Simulation summary

Pnma GeSe (100) on top of P-3m1 ZrS2 (0001); r2SCAN+rVV10 with HSE06 band edges; barrier height for holes going from GeSe to ZrS2: 1.13 eV; barrier height for electrons going from ZrS2 to GeSe: 0.790 eV
P42/mnm CoF2(110) on P42/mnm MnF2(110); r2SCAN+rVV10 with HSE06 band edges; barrier height for holes going from CoF2 to MnF2: 0.0467 eV; barrier height for electrons going from MnF2 to CoF2: 0.197 eV
F-43m ZnSe (110) on top of Fd-3m Ge (110); r2SCAN+rVV10 with HSE06 band edges; barrier height for holes going from ZnSe to Ge: -1.55 eV; barrier height for electrons going from Ge to ZnSe: 0.124 eV [experimental value: the interface of Ge with ZnSe: valence band offset 1.44 eV (Ge's edge is the higher, Ge overlayer on cleaved ZnSe, photoemission), conduction band offset 0.51 eV (ZnSe's edge is the higher, average of several measurements, amorphous and crystalline Ge, photoemission)]
F-43m GaP (100) on top of Pm-3m LaAlO3 (100), coincidence cell 3; r2SCAN+rVV10 with HSE06 band edges; barrier height for holes going from GaP to LaAlO3: 2.79 eV; barrier height for electrons going from LaAlO3 to GaP: 0.135 eV